Calculated properties

LAK on r2SCAN geometries gives an O atom (neighbours Zn at 1.97 Å (which has 3 O), Zn at 2.06 Å (4 O), In at 2.13 Å (5 O), In at 2.28 Å (5 O); 5.88 Å from the defect) at an O vacancy (charge +1; the missing O was bonded to 2 In, 1 Ga and 1 Zn; nearest metals Ga at 1.9 Å, Zn at 2.4 Å, In at 2.7 Å, In at 2.8 Å and Zn at 3.4 Å) in reduced-density amorphous InGaZnO4 (ρ = 4.75 g cm⁻³) (remark: a learned potential made the glass; this form is never the stable one in HSE06) a N_s↑ − N_s↓ in the atom's PAW sphere of 0.006 electrons and a l = 1 projected spin population in the atom's PAW augmentation sphere of 0.077 electrons.